We ran HISS on an O vacancy with added 2 H near the interface of amorphous HfO2 on amorphous In2O3 (2.4 Å into the amorphous In2O3 from interface 1) (remark: one site in one model; the glass itself may hold the carrier; the passivant doesn't stay bonded at the defect; a nearby site is lower; a lower state of another sort isn't counted; the same calculation in HSE06 missed its lab check) and found that its E(+4/+2) − EV, with EV of amorphous In2O3 is 2.73 eV.